Calculated properties

Mn4TaTi (F-43m, #216) was studied in r²SCAN, where its logarithmic volume derivative of the magnetic moment equals 2.77 and its bulk modulus under hydrostatic loading equals 129 GPa.
Within r²SCAN, Ir3MnLa2 (R-3m, #166) is found to have a logarithmic volume derivative of the magnetic moment of 0.75 and a bulk modulus under hydrostatic loading of 143 GPa.
Within r²SCAN, RhCo2 (C2/m, #12) is found to have a logarithmic volume derivative of the magnetic moment of 0.59 and a bulk modulus under hydrostatic loading of 209 GPa.
Within r²SCAN, Cu2PO4 (P-1) is found to have a logarithmic volume derivative of the magnetic moment of 0.18 and a bulk modulus under hydrostatic loading of 76.2 GPa.